According to ωB97X-D3(BJ), the reactant-side complex (gas-phase protolysis, WOF4 + CH3CH2OH → WO(CH3CH2O)F3 + HF) (singlet) has a H–F distance (bond formed in the reaction) of 2.53 Å and a bond order (Mayer) of the H–F bond formed on going from reactants to products of 0.00.

At the ωB97X-D3(BJ) level, the TS of the protolysis RhF6(g) + CH3CH2OH(g) → Rh(CH3CH2O)F5(g) + HF(g) (doublet path, step 1 of 2) (remark: spin-contaminated) shows a H–F distance (bond formed in the reaction) of 1.88 Å and a bond order (Mayer) of the H–F bond formed on going from reactants to products of 0.06.